Calculated properties

| Formula | Symmetry | Case | Method | Result |
|---|---|---|---|---|
| monoclinic SiC | #12 | -1.2% uniaxial deformation along [100] | HSE06 | maximum first-shell bond length around silicon 1.916 Å; mean transverse normal strain 0.158 % |
| orthorhombic LaPdZn₂Al | #44 | - | HSEsol | θ_D from the mean sound velocity 248.8 K |
| tetragonal TaRhRu₂ | #119 | - | r2SCAN | average DOS within approximately ±0.2 eV of the Fermi level 0.852 states/eV per atom; mean Fermi velocity ⟨v_F⟩ 4.336 10⁵ m/s; directionally averaged bare plasma frequency 5.930 eV; ab-plane unscreened plasma frequency 6.060 eV; Drude plasma energy ħω_p along the c axis 5.662 eV; directionally averaged resistivity–mean free path product 7.018 10⁻¹⁶ Ω m² |
| rhombohedral LaClBrI | #160 | - | r2SCAN+D3(BJ) | atomic volume 34.7 Å^3/atom |